Calculated properties

* otherwise H-passivated Si(001)-2×1 surface with Ge as the topmost atomic layer, reaction Cl* + H* → HCl(g) (recombinative desorption; both atoms leave one Ge atom) with both atoms from the first of two neighbouring top atoms that aren't dimerised (GeH-Cl and GeH-H), 2.36 nm² slab cell: rev-vdW-DF2//r2SCAN+rVV10 (remark: r2SCAN+rVV10 missed its lab check on barriers) activation barrier 1.63 eV, reverse barrier from the adsorbed products 0.63 eV